Simulation summary

[r²SCAN] 4H-SiC, substitutional Sc impurity at the Si site paired with an O interstitial, 4H polytype, charge -1, on the Si site with 4 C at 1.88 to 1.89 Å and the C site with 4 Si at 1.89 Å (remark: such values missed their lab check): defect-induced change in the 1s binding energy of one carbon atom 1.5 Å from the center of the defect (initial-state model, relative to the perfect crystal) = -0.33 eV, initial-state contribution to the C 1s XPS binding-energy shift from the pristine crystal, averaged over 2 atoms 2.3 Å from the defect centre = -1.46 eV, defect-induced change in the 2p binding energy of one silicon atom 2.5 Å from the center of the defect (initial-state model, relative to the perfect crystal) = -0.12 eV, initial-state contribution to the Si 2p XPS binding-energy shift from the pristine crystal, averaged over 2 atoms 2.8 Å from the defect centre = -0.80 eV, initial-state contribution to the Si 2p XPS binding-energy shift from the pristine crystal, averaged over 2 atoms 2.9 Å from the defect centre = -0.47 eV, defect-induced change in the 1s binding energy of one carbon atom 2.9 Å from the center of the defect (initial-state model, relative to the perfect crystal) = -1.57 eV